{"compound": "gas-phase DI channel e⁻ + MoF3Cl3 → 2e⁻ + MoF3Cl2⁺ + Cl", "method": "PBE0-D3(BJ)//ωB97X-D3(BJ)", "remark": "not checked against measurements", "Eth (thermochemical, 0 K) [eV]": 11.17}
{"compound": "the gas-phase dissociative electron attachment e⁻ + Si(NMe2)(OMe)3 → Si(NMe2)(OMe)2⁻ + OCH3", "method": "PBE0-D3(BJ)//ωB97X-D3(BJ)", "remark": "not checked against measurements", "Eth (thermochemical, 0 K) [eV]": 3.78}
{"compound": "gas-phase ion-pair formation e⁻ + SnCp(OH) → SnCp⁺ + OH⁻ + e⁻", "method": "B2GP-PLYP-D3(BJ)//ωB97X-D3(BJ)", "remark": "not checked against measurements", "Eth (thermochemical, 0 K) [eV]": 7.37}
{"compound": "the gas-phase dissociative ionization e⁻ + SiN → Si⁺ + N + 2 e⁻", "system": "parent molecule: silicon mononitride", "method": "ωB97M-V//ωB97X-D3(BJ)", "remark": "not checked against measurements", "Eth (thermochemical, 0 K) [eV]": 12.48}
{"compound": "the gas-phase dissociative ionization e⁻ + Ru(allyl)Br → RuBr + allyl⁺ + 2 e⁻", "method": "ωB97M-V//ωB97X-D3(BJ)", "remark": "not checked against measurements; unsure, as CCSD(T) disagrees", "Eth (thermochemical, 0 K) [eV]": 10.89}
{"compound": "gas-phase negative ion formation via e⁻ + Mo(O)HCl → MoOCl⁻ + H", "method": "CCSD(T)//ωB97X-D3(BJ)", "remark": "not checked against measurements; some of this molecule's thresholds have a large triples correction; a ground state's spin is unsure", "Eth (thermochemical, 0 K) [eV]": 1.39}
{"compound": "gas-phase dissociative electron attachment e⁻ + Si(iBu)F3 → SiF3⁻ + iBu", "method": "ωB97M-V//ωB97X-D3(BJ)", "remark": "not checked against measurements", "Eth (thermochemical, 0 K) [eV]": 1.75}
{"compound": "gas-phase ion-pair formation e⁻ + HfF2(NMe2)2 → HfF(NMe2)2⁺ + F⁻ + e⁻", "method": "B2GP-PLYP-D3(BJ)//ωB97X-D3(BJ)", "remark": "not checked against measurements", "Eth (thermochemical, 0 K) [eV]": 9.54}